According to r2SCAN shifted to the HSE06 gap, α-potassium aluminium hydride has a refractive index at long wavelengths of 1.60, an electronic permittivity of 2.56, a refractive index at 589 nm of 1.63, a birefringence at long wavelengths of 0.006, a birefringence at 589 nm of 0.007 and a Abbe number of 30. At the r2SCAN meta-GGA level, LaSbO in C2/m shows an electrons per atom (filled shells, Sb 5p) of 3.4, a band centre from the Fermi level (filled shells, Sb 5p) of -3.06 eV, an electrons per atom (filled shells, O 2p) of 4.7 and a band centre from the Fermi level (filled shells, O 2p) of -4.98 eV. At the r2SCAN+U level, K$_{2}$TaWO$_{6}$ in Fm$\bar{3}$m shows a states at the Fermi level per eV per atom of its element (Ta 5d) of 0.34, a states at the Fermi level per eV per atom of its element (W 5d) of 0.71 and a states at the Fermi level per eV per atom of its element (O 2p) of 0.043. According to r2SCAN meta-GGA, Li$_{6}$IrO$_{6}$ in R$\bar{3}$ has a mean electron mass of 5.80 m_e. At the r2SCAN meta-GGA level, Zr$_{4}$Ir$_{3}$ in R$\bar{3}$m shows a plasma frequency of 4.31 eV, a rms Fermi velocity of 4.98 ×10⁵ m/s, a resistivity times mean free path of 14.7 ×10⁻¹⁶ Ω m², a lowest plasma frequency of 4.29 eV, a highest plasma frequency of 4.36 eV and a resistivity times mean free path along best axis of 14.3 ×10⁻¹⁶ Ω m². According to r2SCAN meta-GGA, YMg$_{5}$Pd$_{2}$ in Immm has a colour CIELAB (L*) of 88, a colour CIELAB (a*) of 1, a colour CIELAB (b*) of 5 and a colour CIELAB (C*) of 5. According to r2SCAN+rVV10, C16H16S2 in P21/c has a mean Bader basin volume (C) of 10.9 Å³, a mean Bader basin volume (H) of 6.7 Å³ and a mean Bader basin volume (S) of 25.5 Å³. At the r2SCAN+U level, Ba$_{2}$Mn(AsO$_{4}$)$_{2}$ in P$\bar{1}$ shows a mean spins with what they induce (Mn) of 5 μB.